Calculated properties

compound	symmetry	method	remark	formation enthalpy [eV/atom]
PtCu	P4/nmm	optB88-vdW	-	-0.10
rhombohedral Ag6Se6Te	R-3m	HSE06	-	-0.04
monoclinic BaCaO3Pt	C2/m	MACE-MPA-0 (machine-learned potential)	-	-2.12
trigonal IKMgTe	P3m1	r²SCAN	-	-1.36
orthorhombic IrNiSi2	Pmn21	HSE06	doubtful: it includes the strain energy of another functional's geometry	-0.73
tetragonal Ba4ClSbTe2	I4/mmm	mBEEF	-	-1.97
Ca2Co2Ge2C	C2/m	r²SCAN	-	-0.42
monoclinic Ag2Se3Si	C2/c	HSE06	-	-0.26
hexagonal Bi2CdRb2Zn	P-6m2	PBEsol	-	-0.25
rhombohedral CdMn2O6Sn	R3	LDA	doubtful: it includes the strain energy of another functional's geometry	-1.72
rhombohedral CuEuIrZn	R3m	r²SCAN	-	-0.31
rhombohedral AsGa3InP3	R3m	PBEsol	-	-0.31
orthorhombic BaGeSiZn2	Imm2	mBEEF	-	-0.23
Zr2Cd3	P4/nmm	r²SCAN	-	-0.14
Hg4MgSe2Te3	Imm2	r²SCAN	-	-0.41
In4GaAs2Bi3	R3m	PET-OMat-S (machine-learned potential)	-	-0.04
cubic Cu2Pt	Fm-3m	HSE06	-	0.28
orthorhombic Ag2PdPt5	Immm	r2SCAN+D3(BJ)-ATM	-	-0.03
trigonal Ga4NP3	P3m1	vdW-DF3-opt2	-	-0.26
tetragonal InMnSn	P4/nmm	TM	doubtful: it includes the strain energy of another functional's geometry	0.00
rhombohedral Ni4Ru	R-3m	r2SCAN+rVV10	-	0.13
tetragonal Fe3MoSi2	P4/mmm	SCAN	doubtful: it includes the strain energy of another functional's geometry	-0.22
cubic BaCd2	Fd-3m	HSE06	doubtful: it includes the strain energy of another functional's geometry	-0.29
monoclinic Al2Nb	P2/m	PET-MAD-S 1.6 (machine-learned potential)	-	-0.28